Relaxed structures from a DFT study of the Ga vacancy at the Ga core of the Lomer edge dislocation in GaAs (F-43m)

They can include metastable forms and reference structures, such as a clean host or a free molecule. Learned potentials proposed many of the starting structures, and made any amorphous part.

The defect in the dipole's cell (As280Ga279, charge -1), relaxed in r2SCAN:
559
Lattice="19.9079 -20.1493 -2.0116 19.9108 20.1493 1.9971 0 0 16.0337" pbc="T T T"
Ga 11.92 -1.311 -0.093
Ga 19.955 -17.996 -0.01
As 22.051 -16.558 -0.011
As 18.092 -16.49 -0.006
Ga 24.438 -12.278 -0.011
Ga 20.454 -12.234 -0.009
Ga 16.552 -12.144 -0.007
Ga 12.636 -11.987 -0.005
As 26.507 -10.879 -0.012
As 22.463 -10.8 -0.008
As 10.618 -10.682 -0.005
As 14.642 -10.683 -0.006
As 18.535 -10.749 -0.011
Ga 8.655 -6.669 -0.012
Ga 12.61 -6.676 0.003
Ga 16.498 -6.552 -0.011
Ga 20.373 -6.468 -0.009
Ga 24.388 -6.454 -0.01
Ga 28.483 -6.385 -0.012
Ga 32.562 -6.388 -0.013
As 10.633 -5.349 -0.026
As 6.728 -5.24 0.012
As 14.501 -5.216 -0.011
As 18.357 -5.032 -0.011
As 22.32 -5.018 -0.011
As 26.367 -4.972 -0.009
As 34.681 -4.976 -0.015
As 30.524 -4.871 -0.012
Ga 9.487 -1.169 0.039
Ga 5.567 -0.803 0.003
Ga 15.684 -0.824 -0.021
Ga 1.542 -0.733 0.001
Ga 19.691 -0.735 -0.011
Ga 23.733 -0.694 -0.007
Ga 37.319 -0.695 -0.016
Ga 27.795 -0.625 -0.011
Ga 33.258 -0.626 -0.012
As 19.556 -19.397 1.994
Ga 18.314 -15.082 1.997
Ga 22.265 -15.132 1.992
As 20.343 -13.654 1.997
As 24.351 -13.733 1.993
As 16.483 -13.521 1.996
Ga 18.538 -9.358 1.995
Ga 22.468 -9.355 1.996
Ga 26.503 -9.388 1.991
Ga 30.524 -9.396 1.991
Ga 10.62 -9.344 2
Ga 14.636 -9.338 1.998
As 8.615 -8.018 1.992
As 12.626 -8.028 1.999
As 16.583 -7.933 1.99
As 20.477 -7.897 1.994
As 24.471 -7.917 1.994
As 28.507 -7.882 1.992
Ga 10.632 -4.03 1.986
Ga 6.846 -3.85 1.999
Ga 14.404 -3.869 1.997
Ga 18.173 -3.626 1.995
Ga 22.138 -3.589 1.994
Ga 26.234 -3.513 1.996
Ga 34.814 -3.516 1.989
Ga 30.525 -3.369 1.992
As 8.804 -2.514 1.989
As 12.453 -2.518 1.981
As 5.12 -2.209 1.997
As 16.123 -2.218 1.99
As 20.053 -2.142 1.994
As 24.064 -2.115 1.997
As 36.988 -2.115 1.988
As 28.222 -2.01 1.993
As 32.829 -2.011 1.993
Ga 8.211 1.943 1.991
Ga 13.07 1.908 1.967
Ga 4.067 2.116 2.002
Ga 17.183 2.099 1.989
Ga 21.194 2.147 1.997
Ga 25.109 2.213 1.994
Ga 35.951 2.215 1.992
Ga 28.791 2.67 1.996
Ga 32.264 2.668 1.99
As 10.624 3.117 1.994
As 6.253 3.478 2.001
As 14.997 3.473 1.994
As 19.098 3.585 1.999
As 23.056 3.656 1.996
As 26.768 3.928 1.995
As 34.288 3.926 1.991
As 30.529 4.267 1.992
Ga 8.598 7.737 1.998
Ga 12.63 7.721 1.994
Ga 16.703 7.859 1.996
Ga 20.686 7.904 1.996
Ga 24.593 8.004 1.996
Ga 28.513 8.16 1.993
As 10.617 9.246 1.999
As 14.629 9.257 2
As 18.677 9.34 1.996
As 22.605 9.392 1.998
As 26.506 9.466 1.994
Ga 24.633 13.578 1.999
Ga 16.745 13.683 1.999
Ga 20.759 13.672 1.997
As 18.815 15.123 1.999
As 22.782 15.109 1.997
Ga 9.421 -1.185 3.947
Ga 11.853 -1.19 3.939
Ga 19.955 -17.997 3.997
As 22.053 -16.558 3.998
As 18.093 -16.489 4.002
Ga 24.439 -12.278 3.998
Ga 20.455 -12.234 4.002
Ga 16.555 -12.146 4
Ga 12.636 -11.988 4.004
As 26.508 -10.879 3.994
As 22.465 -10.801 4.001
As 10.616 -10.684 4.003
As 14.644 -10.686 4
As 18.536 -10.749 4.002
Ga 8.64 -6.689 4.002
Ga 12.609 -6.689 4.001
Ga 16.52 -6.577 4.001
Ga 20.384 -6.476 4
Ga 24.393 -6.457 3.998
Ga 28.486 -6.386 3.997
Ga 32.563 -6.389 3.996
As 10.622 -5.371 3.993
As 6.73 -5.238 3.99
As 14.518 -5.244 3.991
As 18.368 -5.042 3.999
As 22.327 -5.021 3.999
As 26.37 -4.973 4
As 34.681 -4.976 3.993
As 30.525 -4.871 3.997
Ga 5.549 -0.807 3.992
Ga 15.709 -0.834 3.992
Ga 1.537 -0.735 4.007
Ga 19.702 -0.741 3.999
Ga 23.737 -0.696 4.002
Ga 37.317 -0.695 3.992
Ga 27.797 -0.625 3.998
Ga 33.258 -0.626 3.997
As 7.749 0.544 3.991
As 13.515 0.539 3.986
As 3.681 0.708 4.005
As 17.563 0.7 3.999
As 21.591 0.749 4.002
As 25.612 0.838 3.999
As 35.447 0.841 3.996
As 29.282 1.335 4
As 31.772 1.332 3.994
Ga 10.618 4.652 3.99
Ga 6.415 4.929 4.001
Ga 14.827 4.913 3.998
Ga 18.88 5.006 4.003
Ga 22.835 5.064 4
Ga 26.677 5.297 4
Ga 34.379 5.297 3.995
Ga 30.53 5.565 3.996
As 8.587 6.229 4.002
As 12.651 6.218 4.001
As 16.793 6.409 4.003
As 20.801 6.487 4.001
As 24.663 6.63 4.001
As 28.518 6.828 3.998
As 32.539 6.829 3.996
Ga 14.632 10.746 4.004
Ga 18.671 10.785 4
Ga 22.601 10.785 4.002
Ga 26.52 10.813 3.996
As 16.667 12.221 4.003
As 20.664 12.248 4
As 24.563 12.208 4
As 12.635 12.265 4.003
Ga 22.973 16.528 3.998
Ga 19.002 16.556 4.002
As 21.092 18.008 4.001
As 8.821 -2.571 5.92
As 12.441 -2.557 5.916
Ga 8.235 1.963 5.949
As 19.553 -19.395 6.003
Ga 18.314 -15.081 6.007
Ga 22.266 -15.133 6.002
As 20.344 -13.655 6.007
As 24.352 -13.734 6.002
As 16.483 -13.521 6.006
Ga 18.539 -9.358 6.009
Ga 22.469 -9.356 6.006
Ga 26.503 -9.39 6
Ga 30.523 -9.397 6.001
Ga 10.621 -9.348 6.009
Ga 14.643 -9.346 6.004
As 8.612 -8.024 6.009
As 12.632 -8.036 6
As 16.582 -7.931 6.013
As 20.478 -7.897 6.007
As 24.471 -7.918 6.004
As 28.507 -7.882 6.001
Ga 10.646 -4.101 6.033
Ga 6.807 -3.892 5.995
Ga 14.436 -3.899 5.995
Ga 18.182 -3.636 6.005
Ga 22.14 -3.592 6.004
Ga 26.234 -3.514 6.005
Ga 34.813 -3.517 5.998
Ga 30.525 -3.369 6.001
As 5.115 -2.216 5.994
As 16.13 -2.222 6.003
As 20.055 -2.143 6.005
As 24.065 -2.115 6.007
As 36.987 -2.116 5.996
As 28.222 -2.01 6.002
As 32.829 -2.011 6.001
Ga 13.063 1.906 5.982
Ga 4.071 2.117 6.001
Ga 17.179 2.098 6.003
Ga 21.193 2.147 6.007
Ga 25.109 2.213 6.003
Ga 35.952 2.215 6
Ga 28.791 2.67 6.005
Ga 32.264 2.668 5.998
As 10.63 3.131 6.004
As 6.261 3.482 6.008
As 14.989 3.473 6.006
As 19.095 3.585 6.008
As 23.055 3.656 6.004
As 26.768 3.928 6.004
As 34.289 3.926 5.999
As 30.529 4.267 6.001
Ga 8.6 7.738 6.004
Ga 12.629 7.721 6.009
Ga 16.703 7.859 6.009
Ga 20.686 7.904 6.006
Ga 24.594 8.005 6.005
Ga 28.512 8.158 6.002
As 10.618 9.247 6.007
As 14.629 9.257 6.009
As 18.677 9.341 6.005
As 22.605 9.392 6.005
As 26.507 9.467 6
Ga 24.633 13.578 6.001
Ga 16.745 13.682 6.007
Ga 20.758 13.671 6.004
As 18.815 15.123 6.006
As 22.781 15.108 5.998
Ga 19.956 -17.997 8.008
As 22.054 -16.558 8.007
As 18.094 -16.489 8.011
Ga 24.439 -12.279 8.008
Ga 20.455 -12.235 8.012
Ga 16.554 -12.146 8.01
Ga 12.638 -11.989 8.012
As 26.506 -10.878 8.004
As 22.464 -10.801 8.01
As 10.618 -10.684 8.014
As 14.643 -10.685 8.012
As 18.536 -10.75 8.013
Ga 8.631 -6.7 8.023
Ga 12.636 -6.71 8.005
Ga 16.504 -6.557 8.018
Ga 20.376 -6.471 8.012
Ga 24.39 -6.456 8.008
Ga 28.483 -6.386 8.006
Ga 32.561 -6.389 8.005
As 10.635 -5.408 8.026
As 6.722 -5.248 8.003
As 14.501 -5.214 8.028
As 18.36 -5.034 8.018
As 22.322 -5.02 8.01
As 26.367 -4.972 8.01
As 34.68 -4.976 8.002
As 30.523 -4.871 8.006
Ga 8.775 -1.44 7.997
Ga 5.481 -0.837 8.009
Ga 15.752 -0.849 8.03
Ga 1.525 -0.741 8.017
Ga 19.704 -0.742 8.013
Ga 23.736 -0.696 8.011
Ga 37.315 -0.696 8.001
Ga 27.795 -0.625 8.006
Ga 33.257 -0.627 8.006
As 7.711 0.645 8.014
As 13.533 0.58 8.026
As 3.664 0.722 8.016
As 17.575 0.71 8.015
As 21.592 0.75 8.012
As 25.611 0.838 8.008
As 35.447 0.841 8.005
As 29.282 1.334 8.009
As 31.772 1.333 8.003
Ga 10.605 4.656 8.024
Ga 6.419 4.932 8.014
Ga 14.82 4.907 8.019
Ga 18.875 5.002 8.016
Ga 22.833 5.062 8.009
Ga 26.676 5.296 8.009
Ga 34.379 5.297 8.003
Ga 30.529 5.565 8.005
As 8.583 6.236 8.01
As 12.646 6.215 8.014
As 16.788 6.405 8.013
As 20.797 6.484 8.01
As 24.662 6.629 8.008
As 28.517 6.827 8.007
As 32.539 6.829 8.005
Ga 14.631 10.745 8.014
Ga 18.67 10.784 8.009
Ga 22.6 10.783 8.008
Ga 26.516 10.807 8.007
As 16.665 12.221 8.011
As 20.663 12.247 8.008
As 24.562 12.207 8.003
As 12.634 12.264 8.012
Ga 22.963 16.515 8.004
Ga 19 16.553 8.01
As 21.091 18.007 8.008
Ga 12.499 -1.558 8.074
As 19.555 -19.396 10.012
Ga 18.312 -15.081 10.016
Ga 22.265 -15.133 10.013
As 20.343 -13.656 10.015
As 24.349 -13.733 10.012
As 16.481 -13.52 10.015
Ga 18.533 -9.351 10.016
Ga 22.465 -9.354 10.014
Ga 26.502 -9.389 10.01
Ga 30.522 -9.397 10.01
Ga 10.627 -9.345 10.018
Ga 14.64 -9.342 10.017
As 8.608 -8.036 10.022
As 12.634 -8.027 10.023
As 16.576 -7.924 10.022
As 20.474 -7.894 10.016
As 24.469 -7.917 10.013
As 28.505 -7.882 10.01
Ga 10.806 -4.081 10.014
Ga 6.777 -3.931 10.027
Ga 14.317 -3.821 10.02
Ga 18.144 -3.618 10.023
Ga 22.125 -3.586 10.014
Ga 26.228 -3.512 10.014
Ga 34.812 -3.517 10.006
Ga 30.522 -3.369 10.01
As 8.85 -2.676 10.03
As 5.116 -2.222 10.025
As 20.034 -2.142 10.02
As 24.055 -2.115 10.016
As 36.987 -2.116 10.005
As 28.217 -2.01 10.011
As 32.828 -2.011 10.01
Ga 8.271 2.007 10.031
Ga 4.075 2.12 10.023
Ga 17.169 2.098 10.036
Ga 21.189 2.147 10.019
Ga 25.106 2.213 10.013
Ga 35.952 2.215 10.009
Ga 28.791 2.67 10.013
Ga 32.263 2.667 10.007
As 10.632 3.135 10.024
As 6.264 3.484 10.023
As 14.989 3.462 10.017
As 19.092 3.578 10.02
As 23.053 3.654 10.013
As 26.767 3.927 10.013
As 34.288 3.926 10.008
As 30.528 4.267 10.009
Ga 8.597 7.739 10.017
Ga 12.627 7.717 10.023
Ga 16.701 7.859 10.017
Ga 20.686 7.904 10.013
Ga 24.591 8.001 10.013
Ga 28.512 8.158 10.011
As 10.617 9.246 10.017
As 14.627 9.255 10.018
As 18.676 9.34 10.012
As 22.604 9.392 10.012
As 26.503 9.462 10.01
Ga 24.621 13.566 10.009
Ga 16.743 13.681 10.016
Ga 20.754 13.667 10.013
As 18.813 15.122 10.015
As 22.778 15.105 10.01
As 16.09 -2.214 10.053
Ga 13.116 1.826 10.172
As 12.405 -2.357 10.289
Ga 19.955 -17.996 12.018
As 22.052 -16.559 12.015
As 18.092 -16.49 12.019
Ga 24.437 -12.277 12.017
Ga 20.453 -12.233 12.018
Ga 16.552 -12.144 12.019
Ga 12.637 -11.988 12.021
As 26.505 -10.877 12.015
As 22.462 -10.8 12.018
As 10.618 -10.682 12.023
As 14.642 -10.683 12.022
As 18.534 -10.748 12.018
Ga 8.643 -6.693 12.021
Ga 12.63 -6.679 12.027
Ga 16.479 -6.536 12.018
Ga 20.368 -6.466 12.019
Ga 24.386 -6.454 12.016
Ga 28.482 -6.385 12.014
Ga 32.561 -6.389 12.013
As 10.627 -5.383 12.024
As 6.72 -5.258 12.041
As 14.49 -5.18 12.041
As 18.351 -5.031 12.024
As 22.317 -5.018 12.017
As 26.365 -4.972 12.018
As 34.679 -4.976 12.01
As 30.522 -4.871 12.014
Ga 5.501 -0.823 12.034
Ga 15.51 -0.782 12.039
Ga 1.529 -0.74 12.028
Ga 19.647 -0.731 12.02
Ga 23.718 -0.694 12.02
Ga 37.316 -0.696 12.01
Ga 27.789 -0.624 12.014
Ga 33.257 -0.626 12.014
As 13.146 0.254 12.04
As 7.737 0.629 12.033
As 3.669 0.721 12.028
As 17.475 0.666 12.021
As 21.561 0.742 12.02
As 25.6 0.835 12.016
As 35.447 0.841 12.013
As 29.279 1.334 12.017
As 31.77 1.331 12.011
Ga 10.589 4.652 12.036
Ga 6.415 4.934 12.031
Ga 14.83 4.903 12.021
Ga 18.878 5.005 12.021
Ga 22.834 5.063 12.017
Ga 26.676 5.297 12.017
Ga 34.379 5.296 12.012
Ga 30.529 5.565 12.014
As 8.578 6.24 12.024
As 12.644 6.207 12.023
As 16.791 6.408 12.02
As 20.8 6.486 12.017
As 24.662 6.629 12.018
As 28.517 6.828 12.016
As 32.539 6.829 12.014
Ga 14.631 10.745 12.022
Ga 18.669 10.784 12.018
Ga 22.598 10.782 12.017
Ga 26.51 10.801 12.016
As 16.665 12.221 12.019
As 20.662 12.246 12.018
As 24.56 12.205 12.016
As 12.633 12.264 12.021
Ga 22.958 16.508 12.019
Ga 18.998 16.551 12.02
As 21.091 18.005 12.02
Ga 8.844 -1.445 12.08
As 12.42 -2.351 13.804
Ga 13.12 1.82 13.925
As 19.559 -19.398 14.02
Ga 18.312 -15.081 14.024
Ga 22.264 -15.132 14.019
As 20.342 -13.655 14.022
As 24.349 -13.733 14.019
As 16.481 -13.52 14.023
Ga 22.464 -9.353 14.022
Ga 26.501 -9.388 14.018
Ga 30.523 -9.396 14.017
Ga 10.626 -9.339 14.026
Ga 14.635 -9.335 14.026
Ga 18.53 -9.349 14.019
As 8.612 -8.024 14.028
As 12.63 -8.021 14.031
As 16.574 -7.921 14.018
As 20.473 -7.894 14.021
As 24.468 -7.916 14.02
As 28.505 -7.882 14.018
Ga 10.757 -4.002 13.993
Ga 6.815 -3.891 14.041
Ga 18.135 -3.608 14.024
Ga 22.123 -3.583 14.019
Ga 26.228 -3.511 14.021
Ga 34.813 -3.516 14.015
Ga 30.523 -3.368 14.018
As 5.121 -2.215 14.039
As 16.082 -2.214 14.011
As 20.032 -2.141 14.019
As 24.055 -2.115 14.023
As 36.988 -2.116 14.014
As 28.217 -2.01 14.018
As 32.828 -2.011 14.018
Ga 4.072 2.119 14.04
Ga 17.173 2.096 14.013
Ga 21.188 2.148 14.022
Ga 25.106 2.213 14.02
Ga 35.951 2.215 14.018
Ga 28.79 2.67 14.021
Ga 32.263 2.667 14.014
As 10.627 3.12 14.03
As 6.26 3.477 14.03
As 14.991 3.458 14.018
As 19.093 3.579 14.022
As 23.053 3.654 14.02
As 26.766 3.927 14.021
As 34.287 3.925 14.016
As 30.528 4.267 14.018
Ga 8.596 7.739 14.029
Ga 12.628 7.717 14.023
Ga 16.702 7.86 14.023
Ga 20.686 7.905 14.021
Ga 24.591 8.002 14.023
Ga 28.513 8.16 14.019
As 10.617 9.246 14.026
As 14.628 9.256 14.026
As 18.677 9.341 14.022
As 22.605 9.393 14.023
As 26.504 9.463 14.022
Ga 24.619 13.564 14.024
Ga 16.743 13.682 14.024
Ga 20.753 13.668 14.023
As 18.813 15.122 14.025
As 22.777 15.105 14.025
Ga 14.283 -3.793 14.06
As 8.824 -2.594 14.139
Ga 8.253 1.98 14.084
As 7.773 0.537 16.034
As 13.495 0.523 16.012
As 3.689 0.705 16.034
As 17.556 0.698 16.023
As 21.587 0.748 16.027
As 25.611 0.837 16.024
As 35.448 0.84 16.022
As 29.281 1.334 16.025
As 31.772 1.332 16.019
Ga 10.607 4.648 16.021
Ga 6.413 4.93 16.032
Ga 14.824 4.905 16.016
Ga 18.877 5.003 16.024
Ga 22.833 5.062 16.024
Ga 26.677 5.297 16.025
Ga 34.378 5.297 16.02
Ga 30.529 5.565 16.022
As 8.582 6.232 16.032
As 12.647 6.212 16.027
As 16.79 6.406 16.026
As 20.799 6.485 16.025
As 24.662 6.628 16.026
As 28.517 6.828 16.023
As 32.539 6.829 16.022
Ga 14.632 10.746 16.029
Ga 18.67 10.785 16.026
Ga 22.6 10.783 16.028
Ga 26.517 10.809 16.024
As 16.666 12.222 16.028
As 20.663 12.247 16.028
As 24.56 12.206 16.031
As 12.633 12.264 16.029
Ga 22.968 16.521 16.028
Ga 19.001 16.554 16.029
As 21.092 18.007 16.03
